DFT results

crystal, space group, theory, remark, energy of mixing from MgSn3O4 and MgGe3O4 in the I4mm structure [meV/atom]
MgSn2GeO4, I4mm, LDA, doubtful: it includes the strain energy of another functional's geometry, 9.253